rutile WO2 (space group P42/mnm)
functional: LAK
formation enthalpy: -2.07 eV per atom
lab value: WO2 (P21/c): formation enthalpy -587 kJ/mol, or -2.03 eV/atom